DFT results

isolated neutral Rb–Rb diatomic system, lowest electronic state found, classical scattering by the repulsive part of the potential, by centre-of-mass energy by scalar-relativistic PBE0 (remark: not checked against measurements) → MTCS at 100 eV 5.37 Å², MTCS at 300 eV 3.09 Å², MTCS at 1000 eV 1.55 Å², MTCS at 3000 eV 0.813 Å²
low-density a-InGaZnO4 (ρ = 5.53 g/cm³), Zn atom (with a share of the trapped electrons; neighbours O at 1.97 and 2.07 Å; H at 1.93 Å; nearest metal In at 2.64 Å; 1.93 Å from the defect) at an O vacancy holding one H (charge -1; as H on metal; the missing O was bonded to 1 Ga and 2 Zn; nearest metals Ga at 1.8 Å, Zn at 2.1 Å, Zn at 2.6 Å, In at 2.9 Å and Ga at 3.1 Å) by r2SCAN ΔSCF (remark: not checked against measurements; a learned potential made the glass; the structure isn't a minimum in HSE06; it may ionize in a larger cell; metals trap two of the electrons, and in HSE06 such forms are almost never as stable as charge +1; includes a lasting rearrangement of the glass; without the cell's charged background, about 0.2 eV higher per unit of positive charge) → Zn 2p core-level shift (CLS) from the mean Zn binding energy in the pristine film 0.16 eV
aqueous cleavage of the Si-O bond of Si(OSi(OH)3)F2-OSi(OH)3 (a cluster model of SiO2) by H3PO4, 3 further explicit waters, etchant at 1 mol/L, associative path by ωB97M-V/SMD//B3LYP-D4 (remark: this method missed its lab check; in ωB97M-V/SMD it lies below a neighboring minimum, so is no barrier from that side) → Gibbs free energy of the first transition state (Si-O bond formation) relative to the separated reactants at 25 °C 16.3 kJ/mol
wurtzite AlN alloyed with Sc at 41.7% of the cation sites, (0001) film at +1% biaxial strain, one quasi-random Al28Sc20N48 cell, uniform polarization reversal through the layered hexagonal structure by DFT (LDA) (remark: not checked against measurements) → ferroelectric switching energy barrier 52.7 meV per formula unit, energy difference between the reversed and initial states at fixed dopant positions -2.0 meV per formula unit
SiH2N(CH3)2* on the Ni-terminated δ-Ni2Si(100) surface (axes b < a < c) by rev-vdW-DF2 → q_ads (Bader) 0.27 e, work function change upon adsorption at one adsorbate per 1.05 nm² -0.56 eV, maximum harmonic vibrational wavenumber of the adsorbate 3008 cm^-1
HfSiO4 [I41/amd], point defect F_O, charge 0, spin 1/2, about Cs symmetry, nucleus: Hf with 8 O at 2.11 to 2.26 Å, 4.82 Å from the atom with the most spin by r2SCAN on HSE06 geometries (remark: this charge is never the stable one) → local spin population from Voronoi analysis 0.013 electrons
gas-phase ion-pair formation e⁻ + CH2=CF → CF⁺ + CH2⁻ + e⁻, parent molecule: 1-fluorovinyl radical by r2SCAN-D4//ωB97X-D3(BJ) (remark: not checked against measurements) → thermochemical threshold at 0 K 14.27 eV
gas-phase reaction Cr(dmap)3 → Cr(dmap)2 + dmap, dmap: 1-dimethylamino-2-propoxo by a collision-limit estimate on PBE0-D3(BJ) (remark: not checked against measurements) → log10 of the upper limit to the high-pressure-limit rate constant (s⁻¹) at 200 °C -5.7, log10 of the upper limit to the high-pressure-limit rate constant (s⁻¹) at 300 °C -0.8, log10 of the upper limit to the high-pressure-limit rate constant (s⁻¹) at 400 °C 2.6
Al [Fm-3m], in uniaxial strain normal to (111), lateral lattice held by DFT-r2SCAN (remark: past the first instability in r2SCAN) → σ_true (tension, ε = 18%) 12.5 GPa, σ_true (tension, ε = 21%) 12.7 GPa, σ_true (tension, ε = 24%) 12.7 GPa, σ_true (tension, ε = 27%) 12.4 GPa
gaseous SiF(NCO), name: fluoro(isocyanato)silicon by CCSD(T)//ωB97X-D3(BJ) (remark: not checked against measurements) → ionization energy without geometry relaxation 10.32 eV, adiabatic IE 9.83 eV, vertical electron affinity (VEA) 0.55 eV, EA_ad 0.79 eV, negative-ion vertical detachment energy 1.02 eV
diamond cubic Si [Fd-3m], point defect Pd_Si, charge -1, spin 1/2, about C1 symmetry, nucleus: Si with 4 Si at 2.35 to 2.38 Å, 3.67 Å from the atom with the most spin, mean of 2 alike by DD-PBE0 on HSE06 geometries (remark: not the lowest state that a search found; the ground state is unsure; rough, as it's sensitive to the k-mesh; the isotropic part lacks core polarization) → isotropic part of the ²⁹Si hyperfine tensor -19.6 MHz, A_dip(²⁹Si) (A∥ = A_iso + 2A_dip) -2.35 MHz
Mo(110), with half a layer of O in threefold hollows (2×1), Cl atom (in Cl4Ta; bonded to Ta; one of 2 alike) of reacted TaCl5 (split into Cl4Ta (on Mo and O) and Cl (on Mo)), coverage 0.89 per nm² by RPBE ΔSCF on r2SCAN+rVV10 geometries (remark: not checked against measurements; other products may be lower) → Cl 2p3/2 XPS chemical shift (work function of the adsorbate-free surface added) from the average of the chemically distinct Cl atoms bonded to Ta in gas-phase TaCl5 -2.47 eV